We ran rev-vdW-DF2 on a lone Ti adatom on TiN(111) with a complete NH adlayer where the next N atoms would sit (remark: the same calculation in r2SCAN+rVV10 missed its lab check on metal adatoms; it has partly or wholly broken a bond of the surface; an idealized termination) and found that its adatom adsorption energy, E_ads = E(slab+atom) − E(slab) − E(atom) is -6.448 eV.